Formula, Space group, System, Theory, Remark, Result
Au4Cu3 (100) surface, No. 139, film thickness 5.8 Å, r2SCAN+SOC, doubtful: it includes the strain energy of another functional's geometry, surface energy σ 1.20 J m-2
Ti2TaZn6 (10-10) surface, No. 191, film thickness 12.6 Å, HSE06 hybrid DFT, doubtful: it includes the strain energy of another functional's geometry, surface energy σ 1.68 J m-2
CuSbS (010) surface, No. 62, film thickness 7.9 Å, HISS, -, vacuum work function 4.99 eV
Hf4Zr2C3N3, No. 25, "neutral Hf vacancy (V_Hf) (site 3 of 4), 24-atom supercell", v2-sregTM, -, electronic density of states near the Fermi level (within about 0.4 eV) 0.181 states/eV per atom
gersdorffite-P213 (NiAsS), -, -, BEEF-vdW, -, electronic density of states near the Fermi level (within about 0.4 eV) 0.520 states/eV per atom
Zr2Ni2Ag, No. 127, -, GGA-PBEsol, without LO-TO splitting, highest optical phonon frequency at Γ 254 cm-1
cubic Zr2C, -, -, HSE06 hybrid DFT, -, electronic density of states near the Fermi level (within about 0.4 eV) 0.282 states/eV per atom
Co2AuSi4, No. 166, "As on the Si site (As_Si) (10-fold site), 1 out of 16", r2SCAN meta-GGA, -, "a 3.691 Å; cell parameter along the c axis 24.70 Å; doped-site bond distance d_avg, averaged over the 10 nearest neighbours 2.542 Å; ΔV/V (per-atom volumes) 0.754 %"